We ran WC on RuCoNiAl3 (P4mm) ((110) plane strained biaxially by -1%) and found that its theoretical bandgap is 0.0 eV.

We ran HSE on KLuSe2 (P-3m1) and found that its theoretical bandgap is 2.9 eV.

We ran PBEsol+DMFT on FeMn3B2 (Fmm2) and found that its theoretical bandgap is 0.0 eV.

Experimentally, Cu2O (Pn-3m) has a band gap of 2.2 eV (direct). We ran WC on Cu2O (Cmcm) and found that its theoretical bandgap is 0.5 eV.

When Al2PSb (P3m1) (under biaxial strain of +3% in the (0001) plane, other dimensions fixed) is calculated with HSE, the theoretical bandgap is 0.7 eV.

We ran WC on Pb2AlTaO6 (Fm-3m) (under biaxial strain of -3% in the (001) plane, other dimensions fixed) and found that its theoretical bandgap is 2.5 eV.

When CdZrSeO6 (P312) (same cell size and shape as CdTiSeO6) is calculated with LDA+U, the theoretical bandgap is 1.6 eV.

When GaAlN2 (I-42d) is calculated with GLLB-SC, the theoretical bandgap is 4.6 eV.

When AlB3N3Sb (Cm) is calculated with HSE, the theoretical bandgap is 0.0 eV.

When Hf2ZrAlC4 (Pmmm) is calculated with HSE, the theoretical bandgap is 0.0 eV.

When SrNbSbO6 (Cm) (same cell size and shape as BaNbSbO6) is calculated with HSE, the theoretical bandgap is 4.5 eV.

In the lab, Ga0.2In0.8Sb (alloy, F-43m) shows a band gap of 0.23 eV (polycrystal, 300 K, electrical and optical). When In4GaSb5 (Imm2) is calculated with HSE, the theoretical bandgap is 0.3 eV.

We ran HSE12 on RuCuAl4 (R-3m) and found that its theoretical bandgap is 0.0 eV.

When BiAsO4 (bismuth(III) arsenate) (Pbcn) is calculated with evGW@r2SCAN, the theoretical bandgap is 4.8 eV.

When Zn3PtGa4 (P4/mmm) is calculated with DFT-LDA, the theoretical bandgap is 0.0 eV.

We ran PBEsol0 on Ga5P4Sb (Cm) and found that its theoretical bandgap is 2.2 eV.

When YScGa2O4Se2 (I4mm) is calculated with GW (G₀W₀@HSE06), the theoretical bandgap is 3.0 eV.

We ran HSE on Pt2B (P6_3/mmc) (under +2.25% shear between [0001] and [11-20]) and found that its theoretical bandgap is 0.0 eV.

We ran HSE on La2PtCuGe2 (P-6m2) and found that its theoretical bandgap is 0.0 eV.

When InGaAl2Sb3As (Cm) is calculated with DD-PBE0, the theoretical bandgap is 0.9 eV.

We ran WC on In2AlGaS4 (P1) (on the lattice of In2AlGaSe4) and found that its theoretical bandgap is 1.0 eV.

When MgZrTeO6 (P312) ((11-20) plane strained biaxially by +2%) is calculated with HSE, the theoretical bandgap is 4.3 eV.

We ran r²SCAN on MgAg2Zn (Fm-3m) and found that its theoretical bandgap is 0.0 eV.

We ran DD-RSH-CAM on MgNiO2 (Pmmm) and found that its theoretical bandgap is 5.4 eV.